Zn2Al2S5 (space group P21, No. 4), electron transport by r²SCAN + spin-orbit coupling => (PF/τ)_max (300 K) 18 ×10¹⁰ W/(m K² s), (PF/τ)_max (600 K) 40 ×10¹⁰ W/(m K² s), (PF/τ)_max (900 K) 54 ×10¹⁰ W/(m K² s)
YSc2N3 (space group P-3m1, No. 164), point defect Sc_i, in the growth limit that most favours this defect by r²SCAN with HSE06 band edges (remark: further charges may be stable) => defect formation energy of the +3 charge state for EF at the valence band edge 1.84 eV, defect formation energy of the +2 charge state for EF at the valence band edge 2.75 eV